Simulation summary

hydroxylated α-Al2O3(0001), with 15.3 bridging OH per nm², C atom (in CH3In; bonded to 3 H and In) of the adsorbed product of the step O-H* + O-InMe2* → (O)2InMe* + CH4 (earlier: InMe3 binds at O-H and loses Me as CH4), coverage 0.73 per nm²; HSE06 ΔSCF on r2SCAN+rVV10 geometries (remark: its lab check passed, but had no case like this; the product may have lower forms); core-level C 1s binding energy (from the vacuum level of the adsorbate-free surface, calibrated to one measured line): 288.62 eV